According to PET-MAD-S 1.6+D3(BJ) (machine-learned potential), Zn4SeS3Br4 (P1) has a lowest Γ-point phonon frequency excluding acoustic modes (imaginary reported as negative) of 40.82 cm^-1.
According to PET-MAD-S 1.6+D3(BJ) (machine-learned potential), Cs2YLuS4 (P-3m1) has a lowest Γ-point phonon frequency excluding acoustic modes (imaginary reported as negative) of 41.09 cm^-1.
At the DFT-HSE06 level, W2SiGe (P2/m) shows a lowest Γ-point phonon frequency excluding acoustic modes (imaginary reported as negative) of -123.3 cm^-1.
At the PET-MAD-S 1.6 (machine-learned potential) level, BaAu3Si (I4mm) shows a lowest Γ-point phonon frequency excluding acoustic modes (imaginary reported as negative) of 24.22 cm^-1.
According to MACE-MPA-0 (machine-learned potential), Be2CdZn2S5 (R3m) (under biaxial strain of +2% in the (11-20) plane) has a lowest Γ-point phonon frequency excluding acoustic modes (imaginary reported as negative) of 42.92 cm^-1.
At the DFT-PBEsol level, Be2Mg2STe3 (P-4m2) shows a lowest Γ-point phonon frequency excluding acoustic modes (imaginary reported as negative) of 28.90 cm^-1.
At the HSE12s level, CuZnAs (P6_3mc) shows a lowest Γ-point phonon frequency excluding acoustic modes (imaginary reported as negative) of 40.24 cm^-1.
According to DFT-HSE06, Ir2Si (Fm-3m) has a lowest Γ-point phonon frequency excluding acoustic modes (imaginary reported as negative) of 152.3 cm^-1.